the reaction Rh(C2H4)2(Cp)* → Rh(C2H4)2* + (Cp)* on Rh(111) precovered with 1.3 (Cp) per nm², 1.57 nm² cell by RPBE//rev-vdW-DF2 (remark: the path may rise further; only an estimate, as no saddle converged; the reactant is unbound in this method, so this means little) -> activation barrier relative to the adsorbed reactant 0.50 eV
decomposition of surface-bound CH3OH to surface-bound CH2OH and H on Ir(211) with 9.1 coadsorbed CO per nm², surface cell area 1.09 nm² by RPBE//rev-vdW-DF2 (remark: the reactant is unbound in this method, so this means little) -> activation barrier relative to the adsorbed reactant 1.17 eV
Mo(C6H6)2(a) → Mo(C6H6)(a) + C6H6(a) on Mo(110) precovered with 9.1 × 10¹⁴ NH/cm², surface cell area 1.75 nm² by optB88-vdW//rev-vdW-DF2 (remark: the same calculation in rev-vdW-DF2 missed its lab check on clean surfaces' barriers; the layer rearranges into a higher form than its reference, and a lower one may exist; the layer has a lower arrangement that the search missed; the barrier may be too high, as the path starts above the reactants' lowest state; the saddle has no imaginary mode on a rigid slab; DFT didn't follow the whole path) -> activation barrier relative to the adsorbed reactant 1.06 eV
the reaction CH3CH2OH* → CH3CH2O* + H* on Ru(0001) precovered with 3.1 Me-amd per nm², 1.59 nm² cell, Me-amd: N,N'-dimethylacetamidinate by rev-vdW-DF2 (remark: this method missed its lab check on clean surfaces' barriers) -> activation barrier relative to the adsorbed reactant 0.72 eV, activation barrier for the back reaction starting from separately adsorbed products 0.93 eV